CCSD(T)//ωB97X-D3(BJ) gives OsOCl⁺ formation from gas-phase OsOCl2 (e⁻ + OsOCl2 → OsOCl⁺ + Cl + 2e⁻) (remark: not checked against measurements; some of this molecule's thresholds have a large triples correction; includes a large, rough spin-orbit shift; a ground state's spin is unsure) a thermodynamic threshold energy at 0 K of 13.05 eV.

HSE06 on r2SCAN+rVV10 geometries predicts that antipolar orthorhombic (Pbca) HfO2 with Fe on 6.25% of the cation sites and compensating vacancies on 1.56% of the O sites (stress-free, one quasi-random Hf30Fe2O63 cell) (remark: not checked against measurements) has a calculated electronic band gap (counting any defect levels) of 3.74 eV.